Rh [No. 225], non-close-packed step running along [11$\bar{2}$] on the (111) surface, no reconstruction, monolayer-high, from the (243) vicinal surface with 8.0 Å wide terraces | r2SCAN+rVV10 on rescaled PBEsol geometries (remark: this method missed its lab check; run without spin, though a magnetic state lies lower) | formation energy per step-edge period: 1053 meV | step energy per unit length: 226.7 meV/Å
Al1 Ru1 [No. 221], step running along the [1$\bar{1}$0] direction on the (110) facet, unreconstructed single-layer step, vicinal (4 4 $\bar{1}$) surface, terrace width 11.9 Å, second most stable edge termination in PBEsol at mid-range chemical potentials, lowest-coordinated atom Ru (CN 7), deficit of 0.5 Al atoms per period relative to bulk and terraces | LDA on rescaled PBEsol geometries (remark: the same calculation in r2SCAN+rVV10 missed its lab check) | E$_{step}$ per period (μ halfway between the pure-element limits): 1669 meV | step energy per unit length at chemical potentials midway between the pure-element limits: 398.7 meV/Å | formation energy per step period at the chemical potential of elemental ruthenium: 1355 meV | formation energy per step period at the chemical potential of elemental aluminum: 1984 meV